DFT results

crystal & space group & functional & magnetic moment [μB per atom] \\
\hline
VCr₃Li₃O₈ & C2/m, monoclinic & r2SCAN & 0.13 \\